{"formula": "MnOSe", "sg": "Pnma", "xc": "r²SCAN+rVV10", "√⟨u_a²⟩ of Mn at 298 K [Å]": 0.069, "RMS atomic displacement (Mn, b axis, 298 K) [Å]": 0.074, "u_rms,∥c(Mn, 298 K) [Å]": 0.110, "√⟨u_a²⟩ of O at 298 K [Å]": 0.081, "RMS atomic displacement (O, b axis, 298 K) [Å]": 0.086, "u_rms,∥c(O, 298 K) [Å]": 0.111}
{"formula": "pseudobrookite-type aluminium titanate", "xc": "DFT-r2SCAN", "√⟨u_a²⟩ of O at 298 K [Å]": 0.074, "RMS atomic displacement (O, b axis, 298 K) [Å]": 0.065, "u_rms,∥c(O, 298 K) [Å]": 0.070}
{"formula": "Ba₇Ag(BO₃)₆", "sg": "P1̄", "xc": "DFT-r2SCAN", "√⟨u_a²⟩ of Ag at 298 K [Å]": 0.081, "RMS atomic displacement (Ag, b axis, 298 K) [Å]": 0.081, "u_rms,∥c(Ag, 298 K) [Å]": 0.093, "√⟨u_a²⟩ of Ba at 298 K [Å]": 0.108, "RMS atomic displacement (Ba, b axis, 298 K) [Å]": 0.109, "u_rms,∥c(Ba, 298 K) [Å]": 0.109}
{"formula": "ScFe₆Ga₆", "sg": "Immm", "xc": "DFT-r2SCAN", "√⟨u_a²⟩ of Ga at 298 K [Å]": 0.083, "RMS atomic displacement (Ga, b axis, 298 K) [Å]": 0.078, "u_rms,∥c(Ga, 298 K) [Å]": 0.083}
{"formula": "Sc₂Te₅O₁₃", "sg": "P1̄", "xc": "r²SCAN+rVV10", "√⟨u_a²⟩ of Sc at 298 K [Å]": 0.074, "RMS atomic displacement (Sc, b axis, 298 K) [Å]": 0.086, "u_rms,∥c(Sc, 298 K) [Å]": 0.084, "√⟨u_a²⟩ of Te at 298 K [Å]": 0.080, "RMS atomic displacement (Te, b axis, 298 K) [Å]": 0.077, "u_rms,∥c(Te, 298 K) [Å]": 0.079}
{"formula": "SrMnP₂O₇ (strontium manganese diphosphate)", "sg": "P2₁/c", "xc": "r²SCAN+U", "√⟨u_a²⟩ of Sr at 298 K [Å]": 0.081, "RMS atomic displacement (Sr, b axis, 298 K) [Å]": 0.089, "u_rms,∥c(Sr, 298 K) [Å]": 0.095, "√⟨u_a²⟩ of Mn at 298 K [Å]": 0.092, "RMS atomic displacement (Mn, b axis, 298 K) [Å]": 0.083, "u_rms,∥c(Mn, 298 K) [Å]": 0.102}
{"formula": "BeIn₂S₄", "sg": "I4̄2m", "xc": "DFT-r2SCAN", "u_rms,∥c(Be, 298 K) [Å]": 0.103, "298 K rms displacement ⟨u_⊥c²⟩^(1/2) of beryllium atoms [Å]": 0.113, "u_rms,∥c(In, 298 K) [Å]": 0.112, "298 K rms displacement ⟨u_⊥c²⟩^(1/2) of indium atoms [Å]": 0.098, "u_rms,∥c(S, 298 K) [Å]": 0.104, "298 K rms displacement ⟨u_⊥c²⟩^(1/2) of sulfur atoms [Å]": 0.105}
{"formula": "Rb₃Mo₂Cl₉", "sg": "P6₃/mmc", "xc": "r²SCAN+U+rVV10", "u_rms,∥c(Rb, 298 K) [Å]": 0.191, "298 K rms displacement ⟨u_⊥c²⟩^(1/2) of rubidium atoms [Å]": 0.177, "u_rms,∥c(Mo, 298 K) [Å]": 0.142, "298 K rms displacement ⟨u_⊥c²⟩^(1/2) of molybdenum atoms [Å]": 0.122, "u_rms,∥c(Cl, 298 K) [Å]": 0.171, "298 K rms displacement ⟨u_⊥c²⟩^(1/2) of chlorine atoms [Å]": 0.160}
{"formula": "Ba₂AgP", "sg": "R3̄m", "xc": "r²SCAN+rVV10", "u_rms,∥c(Ba, 298 K) [Å]": 0.133, "298 K rms displacement ⟨u_⊥c²⟩^(1/2) of barium atoms [Å]": 0.127, "u_rms,∥c(Ag, 298 K) [Å]": 0.158, "298 K rms displacement ⟨u_⊥c²⟩^(1/2) of silver atoms [Å]": 0.207, "u_rms,∥c(P, 298 K) [Å]": 0.155, "298 K rms displacement ⟨u_⊥c²⟩^(1/2) of phosphorus atoms [Å]": 0.119}
{"formula": "Ca₂NiPtO₆", "sg": "P2₁/c", "xc": "r²SCAN+U", "√⟨u_a²⟩ of Pt at 298 K [Å]": 0.063, "RMS atomic displacement (Pt, b axis, 298 K) [Å]": 0.061, "u_rms,∥c(Pt, 298 K) [Å]": 0.062, "√⟨u_a²⟩ of O at 298 K [Å]": 0.087, "RMS atomic displacement (O, b axis, 298 K) [Å]": 0.087, "u_rms,∥c(O, 298 K) [Å]": 0.088}
{"formula": "MgCdZn₂Se₄", "sg": "I4̄2m", "xc": "r²SCAN+rVV10", "u_rms,∥c(Se, 298 K) [Å]": 0.106, "298 K rms displacement ⟨u_⊥c²⟩^(1/2) of selenium atoms [Å]": 0.108}
{"formula": "Ba₂SnS₄", "sg": "P2₁/c", "xc": "r²SCAN+rVV10", "√⟨u_a²⟩ of S at 298 K [Å]": 0.137, "RMS atomic displacement (S, b axis, 298 K) [Å]": 0.131, "u_rms,∥c(S, 298 K) [Å]": 0.121}